DFT results

formula & symmetry & case & measured & theory & remark & result \\
\hline
triclinic Ta$_{10}$MoW & P$\bar{1}$ & - & - & hybrid DFT (HSE06) & - & atomic volume 18 Å3/atom \\
IrRu & Pmmn & - & - & BEEF-vdW & doubtful & Fermi-surface average of v$_{F}$ 5.518 10⁵ m/s \\
tetragonal MgLaSn & I4/mmm & - & - & DFT-PBEsol & - & isotropic shear modulus μ (Hill approximation) 33.83 GPa; E$_{VRH}$ 84.14 GPa; elastic tensor component C$_{11}$ 97.35 GPa; elastic tensor component C$_{12}$ 50.90 GPa; elastic tensor component C$_{13}$ 21.06 GPa; elastic tensor component C$_{33}$ 112.2 GPa \\
orthorhombic Cu$_{2}$ZnZrS$_{2}$Te$_{2}$ & Fmm2 & at a pressure of 4 GPa & - & DFT (r2SCAN) & - & lowest optical-branch frequency at the BZ center (negative for an imaginary mode) 65.80 cm^-1 \\
rhombohedral TlSnF$_{3}$ & R$\bar{3}$ & - & - & rVV10 & - & theoretical min. direct gap 3.310 eV \\
trigonal PbZn$_{3}$S$_{3}$Te & P3m1 & in the HgZn$_{3}$S$_{3}$Te lattice & - & GW (G₀W₀@HSE06) & - & theoretical band gap 1.5 eV \\
Cs2Se & Fdd2 & - & - & DFT (r2SCAN) & - & atomic volume 48 Å3/atom \\
monoclinic In$_{2}$Al & C2/m & - & - & DFT-PBEsol & without LO-TO splitting & maximum zone-center phonon frequency (no LO-TO splitting) 177 cm^-1 \\
monoclinic Hg$_{2}$ZnSTe$_{2}$ & Cm & - & - & DFT (r2SCAN) & - & lowest optical-branch frequency at the BZ center (negative for an imaginary mode) 21.35 cm^-1 \\
tetragonal MgSe & P4$_{2}$/mnm & +1.6% isotropic strain within the (100) plane & - & GAM & - & strain energy 3.336 meV atom⁻¹; average in-plane stress (tensile positive) 0.763 GPa \\
Mg2IrCu3 & R-3m & - & - & BEEF-vdW & - & density of electronic states g(E) within roughly 0.4 eV on either side of the Fermi level 0.427 states/eV per atom \\
rhombohedral Pb$_{5}$Sn$_{3}$ & R3m & - & - & hybrid DFT (HSE06) & - & elastic tensor component C$_{33}$ 59.90 GPa; elastic tensor component C$_{44}$ 13.05 GPa; Hill-averaged Poisson ratio 0.301; aggregate compressional wave velocity V$_{P}$ 2.692 km/s; isotropic aggregate V$_{S}$ 1.436 km/s; Debye temperature derived from elastic moduli 140.4 K \\
monoclinic InAu$_{2}$Bi & Pm & at a pressure of 8 GPa & - & DFT (LDA) & - & theoretical band gap 0.0 eV \\
hexagonal NbVN$_{2}$ & P$\bar{6}$ & - & - & DFT-PBEsol & - & density of electronic states g(E) within roughly 0.4 eV on either side of the Fermi level 0.205 states/eV per atom; isotropic shear modulus μ (Hill approximation) 235.7 GPa; E$_{VRH}$ 574.3 GPa; elastic tensor component C$_{11}$ 608.1 GPa; elastic tensor component C$_{12}$ 220.8 GPa; elastic tensor component C$_{13}$ 142.1 GPa \\
orthorhombic Al$_{2}$In$_{3}$N$_{5}$ & Imm2 & - & - & DFT-PBEsol & - & isotropic aggregate V$_{S}$ 3.551 km/s; Debye temperature derived from elastic moduli 498.8 K \\
tetragonal Hf$_{2}$Ru & P4/mmm & in the Ta$_{2}$Ru lattice & - & DFT (LDA) & - & theoretical band gap 0.0 eV \\
triclinic HfTi$_{3}$Se$_{8}$ & P1 & - & - & DFT-PBEsol & - & isotropic shear modulus μ (Hill approximation) 30.70 GPa; E$_{VRH}$ 79.34 GPa; Γ-point frequency of the computational cell's topmost phonon branch 280.1 cm^-1; mixing energy relative to HfSe$_{2}$ and TiSe$_{2}$ in the P21/c structure 9.520 meV atom⁻¹; Hill-averaged Poisson ratio 0.292; aggregate compressional wave velocity V$_{P}$ 4.051 km/s \\
LiIrSe2 & R-3m, #166 & (11-20) plane strained biaxially by -3% & - & WC & - & strain energy 12.69 meV atom⁻¹; average in-plane stress (tensile positive) -3.742 GPa \\
rhombohedral SrCu$_{4}$Sb$_{2}$ & R$\bar{3}$m & - & - & PET-OMat-S (machine-learned potential) & - & enthalpy of formation -0.2 eV atom⁻¹ \\
monoclinic Bi$_{2}$AlO$_{4}$F & C2/m & - & - & DFT-PBEsol & - & theoretical band gap 2.9 eV \\
rhombohedral In$_{2}$Ga$_{3}$As$_{4}$Sb & R3m & -2% isotropic strain within the (0001) plane & - & DFT (r2SCAN) & - & lowest optical-branch frequency at the BZ center (negative for an imaginary mode) 27.99 cm^-1 \\
tetragonal ZnFeSb & P4/nmm & in the CuFeSb lattice & - & PET-OMat-S (machine-learned potential) & without LO-TO splitting & maximum zone-center phonon frequency (no LO-TO splitting) 233 cm^-1 \\
CsHg4P2As & P4/mmm & - & - & DFT-PBEsol & - & elastic tensor component C$_{44}$ 4.92 GPa; Hill-averaged Poisson ratio 0.385; aggregate compressional wave velocity V$_{P}$ 2.048 km/s; isotropic aggregate V$_{S}$ 0.886 km/s; Debye temperature derived from elastic moduli 100.5 K \\
orthorhombic Li$_{4}$AuNI$_{2}$ & Immm & - & - & PET-MAD-S 1.6 (machine-learned potential) & without LO-TO splitting & maximum zone-center phonon frequency (no LO-TO splitting) 647 cm^-1 \\
monoclinic Ta$_{2}$CuAgAl$_{2}$ & C2/m & - & - & r2SCAN+D3(BJ) & - & theoretical band gap 0.0 eV \\
Sr2NiCuP2 & P-6m2 & - & - & DFT (LDA) & - & density of electronic states g(E) within roughly 0.2 eV on either side of the Fermi level 0.406 states/eV per atom \\
pyrochlore Lu$_{2}$Ti$_{2}$O$_{7}$ & - & +0.5% isotropic strain within the (001) plane & unstrained Lu2Ti2O7 (Fd-3m): density = 7290 kg/m³ & DFT (r2SCAN) & - & D$_{calc}$ 7.361 g/cc; mean NN distance 2.012 Å; shortest O–neighbor distance in the first coordination shell 1.951 Å; first-shell O bond distance (max.) 2.170 Å; (001) out-of-plane strain -0.329 % \\
trigonal BaSrCa$_{2}$O$_{2}$S$_{2}$ & P3m1 & - & - & DFT (r2SCAN) & - & electron band mass 0.39 m_e \\
orthorhombic Fe$_{4}$AsP & Imma & - & - & DFT (r2SCAN) & not the ground state; without LO-TO splitting & maximum zone-center phonon frequency (no LO-TO splitting) 397 cm^-1 \\
cubic MgPt$_{6}$Pd & Fm$\bar{3}$m & - & - & DFT-PBEsol & - & lowest optical-branch frequency at the BZ center (negative for an imaginary mode) 91.26 cm^-1; λ 0.357; mean free path of electrons at 300 K 8.202 nm \\
cubic LiRh$_{2}$Sn & Fm$\bar{3}$m & - & - & DFT-PBEsol & - & enthalpy of formation -0.6 eV atom⁻¹ \\
In3AlP3Sb & Pmm2 & +2% biaxial strain in the (100) plane & - & r2SCAN50 & - & theoretical band gap 3.1 eV \\